Simulation summary

PET-OMat-S (machine-learned potential) gives ZrTiSi2 [Pmn21] a mean atomic volume of 16 Å3/atom.

r2SCAN gives the neutral point defect O(i) in germanium nitride [P31c] (in the nitrogen-rich limit, using a cell of 28 atoms) a formation energy of 1.2 eV.

SevenNet-0 (machine-learned potential) predicts that a neutral Ge-on-Mg antisite (site 2 of 2) in Mg2GeSiN4 [Pc] (32-atom cell, from the pure elements) has a formation energy of 3.5 eV.

WC predicts that the (110) surface of zincblende gallium bismuthide [F-43m] (d_slab = 6.8 Å) has a work function Φ of 4.1 eV.

rev-vdW-DF2 gives a neutral Mo vacancy in 2H-MoS2 [P63/mmc] (24-atom cell) (remark: doubtful: the moment doesn't fit the electron count, so bands are partly filled on this k-mesh) a net spin magnetisation per cell of 1.872 μ_B and a largest single-site spin moment (m_max) of 0.237 μ_B.

PBE+D3(BJ) gives ordered Sb2Se1.5S1.5 [Cm] a mean atomic volume of 25 Å3/atom.

HSE06@PBE gives a sheet of In2BrI [Amm2] (2 layers) a calculated bandgap energy of 1.9 eV.

PBEsol+D3(BJ) predicts that a slab model of the (110) surface of barium chloride (ca. 10 Å thick, outermost barium exchanged for calcium) has an electron affinity (EA) of 2.2 eV.

PBEsol predicts that the (100) surface of titanium niobium oxide TiNbO4 [I-4m2] (d_slab = 7.8 Å) has a net spin moment of 0.0 μ_B/atom.

PBE predicts that a neutral Na vacancy (site 2 of 2) in Na2TaNbO6 [R3] (40-atom cell) (remark: doubtful) has a net spin magnetisation per cell of 0.122 μ_B and a largest single-site spin moment (m_max) of 0.009 μ_B.

LDA gives the (010) surface of Sc3Al2N5 [Immm] (8.9 Å film) a calculated bandgap energy of 0.6 eV.

EAM (force field) predicts that Fe3Co2 [Fmmm] has a mean atomic volume of 11 Å3/atom.

BLYP predicts that the (100) surface of TiSi [Cmmm] (14.5 Å film) has a work function Φ of 3.2 eV.

PET-OMAD-S (machine-learned potential) predicts that Al1 Ga1 N1 P1 [P3m1] has a mean atomic volume of 15 Å3/atom.

PBEsol predicts that the point defect H(C) in C3 Ge1 Si4 [P-43m] (1/12 substitution) has a substitution energy E_sub of -1.3 eV.

PET-OMat-S (machine-learned potential) predicts that the titanium niobium silicide TiNbSi4 [Amm2] has a formation energy per atom of -0.5 eV/atom.